Calculated properties

## LaN₂ (space group I4/mmm), C on the N site, dopant: C, 6.25%
DFT (r2SCAN) results
unit cell dimension a: 3.744 angstrom
lattice parameter c: 6.275 angstrom
mean separation between the doped site and its nearest neighbour (NN): 1.214 angstrom
ΔV_atom/V_atom: 1.345 %